First-principles data

At the r2SCAN+D3(BJ) level, LuLiS2 (space group I41/amd, no. 141) shows a harmonic average of the effective mass of holes over crystal directions of 0.550 m0.

At the HISS level, the Zr2N2O (100) surface (space group I4/mmm, no. 139) (12.0 Å thick film) (remark: doubtful: it includes the strain energy of another functional's geometry) shows a γ_surf of 1.2 J m-2.

At the r2SCAN level, In6Cu3Co (space group P3m1, no. 156) shows a unit cell dimension a of 4.477 Å and a unit-cell edge length c of 10.69 Å.

According to PET-MAD-S 1.6 (machine-learned potential), Sn2Au4SrBa3 (space group C2, no. 5) has a polycrystalline shear modulus in the Voigt-Reuss-Hill approximation of 16.70 GPa, a modulus of elasticity (Hill average) of 44.50 GPa, a highest Gamma-point phonon wavenumber of the calculated cell of 117.3 cm⁻¹, an alloy formation enthalpy from the Immm parent compounds Ba2Au2Sn and Sr2Au2Sn of 7.945 meV atom⁻¹, a Poisson's ratio (Voigt–Reuss–Hill average) of 0.333 and a longitudinal sound speed in the polycrystalline material of 2.793 km s⁻¹.

At the SevenNet-l3i5 (machine-learned potential) level, Bi3Li12Sb (space group Imm2, no. 44) shows a ΔHf of -0.5 eV atom⁻¹.

At the LAK level, indium-site cadmium in AlIn2Sc3 (space group P4/mmm, no. 123) (substituted fraction x = 1/8) shows an electronic DOS in a window of about ±0.4 eV centered on the Fermi energy of 0.705 states/eV per atom.

According to PET-OMAD-S (machine-learned potential), CsVCl6 (space group C2/m) has an atomic volume of 30 Å³ per atom.

According to r2SCAN+D3(BJ), sulfur-site arsenic in Sn2ZrS6 (space group P-31m, no. 162) (substituted fraction x = 1/18) has a unit cell dimension a of 6.391 Å, a unit-cell edge length c of 5.918 Å, an avg. dopant–NN distance (3 neighbors) of 2.770 Å and a lattice volume change on a per-atom basis of 0.632 %.

At the r2SCAN+D3(BJ)+SOC level, LaAg2Si2 (space group I4/mmm) shows an electronic DOS in a window of about ±0.2 eV centered on the Fermi energy of 0.243 states/eV per atom.

According to r2SCAN+D3(BJ)-ATM, the (110) surface of Ca2CdAsBi (space group Cmc21) (8.6 Å film) has a γ_surf of 0.9 J m-2.

According to PBEsol, A15 Cr3Pt (space group Pm-3n) has an electronic DOS in a window of about ±0.4 eV centered on the Fermi energy of 1.351 states/eV per atom.

According to HSE06, the CdK2GeO4 (100) surface (space group I-4, no. 82) (14.7 Å thick film) has an E_vac − E_CBM of 2.8 eV.